Computed values

We ran optB86b-vdW on TaRu in Imma (remark: doubtful: it includes the strain energy of another functional's geometry) and found that its energy of formation is -0.2 eV/atom. We ran PBEsol on hexagonal CaCo<sub>5</sub> in P6/mmm and found that its lattice constant a is 4.863 Å, its lattice constant c is 3.887 Å, its density is 6.982 g/cm³, its mean distance to the nearest neighbour is 2.466 Å, its shortest distance from Ca to its first shell of neighbours is 2.808 Å and its longest distance from Ca to its first shell of neighbours is 3.113 Å. We ran OFR2 on tetragonal Ti<sub>2</sub>Ir<sub>3</sub>CuSi<sub>4</sub> in P-4m2 (with the lattice vectors of Zr<sub>2</sub>Ir<sub>3</sub>CuSi<sub>4</sub>) and found that its density of states within about 0.2 eV of the Fermi level is 0.568 states/eV per atom. When cubic TaMo in Fd-3m (with the lattice vectors of WMo) is calculated with HSE06, the theoretical band gap is 0.0 eV. When monoclinic VMo<sub>2</sub>PtS<sub>8</sub> in P2/m is calculated with MACE-MPA-0 (machine-learned potential) (remark: doubtful: it includes the strain energy of another functional's geometry), the energy of formation is -0.5 eV/atom. When orthorhombic Ga<sub>4</sub>Al<sub>3</sub>P<sub>4</sub>As<sub>3</sub> in Imm2 is calculated with r2SCAN+SOC, the hole mass (harmonic mean over directions) is 0.282 m_e. We ran MACE-MPA-0 (machine-learned potential) on Ti2MnPt2CuGa2 in P-4m2 and found that its shear modulus (Hill average) is 44.58 GPa, its Young's modulus (Hill average) is 121.6 GPa, its elastic constant C11 is 213.3 GPa, its elastic constant C12 is 116.6 GPa, its elastic constant C13 is 139.7 GPa and its elastic constant C33 is 149.5 GPa. When orthorhombic NiCoSn<sub>8</sub> in C222 is calculated with PBEsol, the volume is 22 Å³/atom.